Compound, Space group, Method, Remark, Result
rhombohedral SnCdPb₂Se₄, R3m, DFT (r2SCAN), doubtful, mean electron mass 0.16 electron masses
tetragonal Pb₄ZnS₂Se₃, I4̄m2, DFT (r2SCAN), -, hole mass (harmonic mean over directions) 0.577 m_e
orthorhombic Al₄InP₄As, Imm2, SOGGA11, -, calculated band gap 0.80 eV
monoclinic Ti₂ZrHfS₄Se₄, C2/m, r2SCAN+rVV10, -, density of states within about 0.4 eV of the Fermi level 0.288 states/eV per atom
monoclinic Cr₂Y₂C₃, C2/m, r2SCAN+rVV10+SOC, -, density of states within about 0.2 eV of the Fermi level 0.626 states/eV per atom
tetragonal Co₃PtFe₂Re₄, P4mm, DFT (r2SCAN), -, net moment 0.96 μB per atom
monoclinic Mg₄CdZn₂STe₆, Cm, PET-MAD-S 1.6 (machine-learned potential), -, shear modulus (Hill average) 16.66 GPa; Young's modulus (Hill average) 43.93 GPa; Poisson's ratio (Hill average) 0.319; longitudinal speed of sound in a polycrystal 3.769 km/s; transverse speed of sound in a polycrystal 1.944 km/s; elastic Debye temperature 207.1 K
trigonal Be₃HgS₃Te, P3m1, TASK, -, calculated band gap 1.26 eV